[DFT-LDA] orthorhombic AuCuSn₂ (Pnnm, #58): electronic density of states near the Fermi level (within about 0.2 eV) = 0.315 states/eV per atom
[r²SCAN] GeSiN2O (P21), neutral O vacancy, 30-atom cell, from the pure elements (remark: doubtful: it includes the strain energy of another functional's geometry): formation energy = 4.55 eV
[GGA-PBEsol] tetragonal Zn₂BVAs₄ (I4̄, #82), (100) surface, film thickness 5.3 Å: surface energy per unit area = 0.61 J m⁻²
[GGA-PBE] trigonal GaAlAs₂ (P3m1, #156), (112̄0) surface, film thickness 6.0 Å: valence band maximum below the vacuum level = 5.40 eV
[GGA-PBEsol] monoclinic PtNi₄ (C2/m, #12), (100) surface, film thickness 7.2 Å: average nearest-neighbor distance = 2.410 angstrom, film thickness (nucleus to nucleus) = 6.080 angstrom, minimum interatomic distance = 2.364 angstrom
[r2SCAN+D3(BJ)] orthorhombic BaBiO₂Cl (Cmcm, #63), (100) surface, film thickness 5.8 Å: surface energy per unit area = 0.89 J m⁻²
[GGA-PBE] orthorhombic WTiIr₂O₈ (Immm, #71): electronic density of states near the Fermi level (within about 0.4 eV) = 0.341 states/eV per atom
[r2SCAN+D3(BJ)] Hf2TiS6 (C2/m), neutral Hf vacancy, 27-atom cell: average nearest-neighbor outward relaxation at the defect site = -0.074 angstrom, maximum host-atom displacement Δr_max = 0.196 angstrom
[r2SCAN+rVV10] monoclinic Ge₂Sb₄SeTe₇ (Cm, #8), freestanding sheet, 1-layer: cleavage energy = 0.32 J m⁻²
[r²SCAN] tetragonal LaRhGe₃ (I4mm, #107), (100) surface, film thickness 8.8 Å: surface energy per unit area = 1.04 J m⁻²
[GGA-PBEsol] rhombohedral Al₅P₄As (R3m, #160), Se-on-As substitution, 1 in every 4 substituted (remark: doubtful: it includes the strain energy of another functional's geometry): substitution energy E_sub = 0.09 eV
[GGA-PBEsol] hexagonal HfZrN₂ (P6̄m2, #187): elastic tensor component C33 = 563.3 GPa, elastic tensor component C44 = 130.6 GPa, Hill-averaged Poisson ratio = 0.248
[HSE06@PBE] orthorhombic Ge₅Si (Imm2, #44), (010) surface, 6.1 Å slab, dangling bonds saturated with H: calculated smallest direct gap = 2.113 eV
[DFT-LDA] Si2N2O (Cmc21), (110) surface, 18.7 Å film: CBM depth below vacuum = 3.24 eV
[PBEsol+D3] Ga4AlPAs4 (Imm2), (100) surface, 6.0 Å film: CBM depth below vacuum = 4.83 eV
[GGA-PBEsol] rhombohedral In₅PAs₄ (R3m, #160), (112̄0) surface, film thickness 4.3 Å: calculated electronic band gap = 1.53 eV
[PET-OMAD-S (machine-learned potential)] ZrNb3C4 (R-3m), (11-20) surface, 6.4 Å film: surface energy per unit area = 3.32 J m⁻²
[PBEsol+D3] monoclinic Ga₄Se₃S (Cm, #8), freestanding sheet, 4L (remark: doubtful): valence band maximum below the vacuum level = 5.17 eV
[DFT-LDA] tetragonal Zn₂GeS₄ (I4̄2m, #121), (101) surface, film thickness 4.7 Å: valence band maximum below the vacuum level = 6.49 eV
[DFT-LDA] L12 PtNi₃ (Pm3̄m, #221): magnetic moment per atom = 0.56 μB/atom [measured: saturation moment per atom 0.415 μB (Cu3Au type, 0 K, ordered state)]
[GGA-PBEsol] rhombohedral Ti₂NO (R3̄m, #166), neutral interstitial B atom, periodic cell with 28 atoms: maximum host-atom displacement Δr_max = 1.447 angstrom
[GGA-PBE] tetragonal LaPtGe (I4₁md, #109), (110) surface, film thickness 6.1 Å: average nearest-neighbor distance = 2.645 angstrom, film thickness (nucleus to nucleus) = 4.538 angstrom, minimum interatomic distance = 2.458 angstrom
[r²SCAN] orthorhombic GaB₂P₃ (Cmc2₁, #36) (remark: doubtful: it includes the strain energy of another functional's geometry): formation enthalpy = -0.29 eV per atom
[DFT-LDA] FeB-type HfSi: electronic density of states near the Fermi level (within about 0.2 eV) = 0.221 states/eV per atom
[r²SCAN] hexagonal PtTe (P6₃/mmc, #194), (101̄0) surface, film thickness 14.6 Å: work function = 4.76 eV
[GGA-PBE] rhombohedral GaAl₃O₆ (R3, #146), neutral vacant Ga site, 40-atom host supercell, chemical potentials taken from the elemental phases (remark: doubtful: it includes the strain energy of another functional's geometry): formation energy = 8.56 eV
[PET-OMAD-S (machine-learned potential)] WP (P-6m2), (11-20) surface, 9.6 Å film: surface energy per unit area = 2.48 J m⁻²
[r2SCAN+rVV10] rhombohedral MnBi₂Te₄ (R3̄m, #166), freestanding sheet, 2L: CBM depth below vacuum = 3.98 eV
[PET-OMAD-S (machine-learned potential)] Ru (Fm-3m), (311) surface, 13.5 Å film: surface energy per unit area = 3.29 J m⁻²
[GGA-PBE] A15 Mo₃Si: electronic density of states near the Fermi level (within about 0.4 eV) = 0.501 states/eV per atom
[PET-OMat-S (machine-learned potential)] La2Ni4Zn3Ge3 (P6/mmm): Hill shear modulus = 43.20 GPa, isotropic Young's modulus in the Voigt–Reuss–Hill (VRH) scheme = 112.5 GPa, elastic tensor component C11 = 145.6 GPa, elastic tensor component C12 = 59.86 GPa, elastic tensor component C13 = 71.53 GPa, elastic tensor component C33 = 159.6 GPa
[SevenNet-0+D3(BJ) (machine-learned potential)] beta-MgCl2 (P-3m1): Hill shear modulus = 11.71 GPa, isotropic Young's modulus in the Voigt–Reuss–Hill (VRH) scheme = 29.25 GPa, elastic tensor component C11 = 65.66 GPa, elastic tensor component C12 = 16.52 GPa, elastic tensor component C13 = 4.61 GPa, elastic tensor component C33 = 21.54 GPa